When the neutral Pt vacancy (VPt) (site 2 of 4) in Pt₉CrNb₂ (space group P4/mmm, tetragonal) (relative to the pure elements, supercell of 24 atoms) is calculated with r²SCAN+rVV10 (remark: doubtful: it includes the strain energy of another functional's geometry), the formation energy is 2.1 eV.